First-principles data

Task: estimate the r²SCAN result for Zn$_{3}$CdMgS$_{5}$ (space group R3m, No. 160).
Answer: m$_{h}$* (harmonic average over directions) 0.572 m_0

Q: What does r²SCAN give for TiCsO$_{6}$Cl (space group P312, No. 149) (remark: doubtful)?
A: The m$_{h}$* (harmonic average over directions) is 3.093 m_0.

Task: estimate the r2SCAN+SOC result for AlGaY$_{3}$Sb$_{5}$ (space group R3m, No. 160).
Answer: m$_{h}$* (harmonic average over directions) 0.125 m_0

Task: estimate the GGA-PBEsol result for Ga$_{2}$Zn$_{3}$O$_{6}$ (space group R3m, No. 160).
Answer: m$_{h}$* (harmonic average over directions) 0.942 m_0, Hill-averaged shear modulus G$_{H}$ 48.99 GPa, modulus of elasticity (Hill average) 134.0 GPa, C$_{11}$ 238.7 GPa and C$_{12}$ 158.3 GPa

Task: estimate the mBEEF result for Be4Se3O (space group P-43m).
Answer: m$_{h}$* (harmonic average over directions) 0.493 m_0 and mixing energy relative to BeSe and BeO in the F-43m structure 288.9 meV per atom

Task: estimate the optB86b-vdW result for Pb$_{4}$SSe$_{2}$Te (space group R3m, No. 160) (remark: doubtful).
Answer: m$_{h}$* (harmonic average over directions) 0.128 m_0

Q: What does SG4 give for CdHfN2 (space group I41/amd)?
A: The m$_{h}$* (harmonic average over directions) is 0.582 m_0, the Hill-averaged shear modulus G$_{H}$ is 93.87 GPa, the modulus of elasticity (Hill average) is 242.3 GPa, the C$_{11}$ is 364.4 GPa and the C$_{12}$ is 169.5 GPa.

Q: What does TASK give for LuScS2BrCl (space group Pmm2) (remark: doubtful)?
A: The m$_{h}$* (harmonic average over directions) is 0.739 m_0.

Q: What does HSE06 give for MgCu$_{2}$I$_{4}$ (space group I-42m, No. 121)?
A: The m$_{h}$* (harmonic average over directions) is 0.702 m_0.

Q: What does r²SCAN give for NbYS$_{4}$ (space group C2/c, No. 15)?
A: The m$_{h}$* (harmonic average over directions) is 0.442 m_0.

Task: estimate the LDA result for Al$_{2}$InP$_{3}$ (space group Imm2, No. 44) (on the lattice of InAl2As3).
Answer: m$_{h}$* (harmonic average over directions) 0.256 m_0

Q: What does LAK give for Sn$_{2}$As$_{2}$STe$_{4}$ (space group P-3m1, No. 164)?
A: The m$_{h}$* (harmonic average over directions) is 0.109 m_0.

Task: estimate the r²SCAN result for Zn$_{2}$AgBO$_{4}$ (space group I-42m, No. 121).
Answer: m$_{h}$* (harmonic average over directions) 1.445 m_0

Q: What does AM05 give for AlCd$_{2}$LiS$_{4}$ (space group I-42m, No. 121)?
A: The m$_{h}$* (harmonic average over directions) is 0.530 m_0.

Q: What does LDA give for CdSiCl$_{6}$ (space group R-3, No. 148)?
A: The m$_{h}$* (harmonic average over directions) is 1.784 m_0.

Task: estimate the r2SCAN-L result for Ba3SSe2 (space group Immm).
Answer: m$_{h}$* (harmonic average over directions) 0.594 m_0